amorphous SiO2 with 4.1 OH per nm², etch step (*O)2SiF2 + CF4(g) → (*O)SiF3 + *OCF3 (CF4 breaking the Si-O back bond; once the site has reacted with 1 HF), at the Si that starts bonded to F at 1.57, F at 1.58, O at 1.60 and O at 1.61 Å, whose 1.61 Å bond breaks, 1.45 nm² cell | r2SCAN+rVV10 (remark: one patch of a glass that a learned potential made; one site of one small amorphous model; the surface is metastable, as it has a lower form) | Si-F distance at the transition state (a bond that the reaction forms) 1.70 Å | O-C distance at the transition state (a bond that the reaction forms) 2.49 Å | scissile F–C bond length in the transition structure 2.37 Å | scissile Si–O bond length in the transition structure 1.70 Å
Si(100)-(2×1) saturated with coadsorbed NH2 and H (one of each per dimer, NH2 in a same-side arrangement along the row), etch step (*Si)2(*SiH)Si(NH2) + HF(g) + HF(g) → (*Si)2(*SiH)SiF + HF(g) + NH3(g) (HF replacing NH2, with a second HF as the proton's relay), periodic slab with a lateral area of 1.18 nm² | r2SCAN+rVV10 (remark: the saddle covers only a later part of the step) | Si-F distance at the transition state (a bond that the reaction forms) 1.67 Å | F-H distance at the transition state (a bond that the reaction forms) 0.94 Å | N-H distance at the transition state (a bond that the reaction forms) 1.02 Å | F-H distance at the transition state (a bond that the reaction breaks, shorter of two) 1.59 Å | F-H distance at the transition state (a bond that the reaction breaks, longer of two) 2.40 Å | scissile Si–N bond length in the transition structure 2.60 Å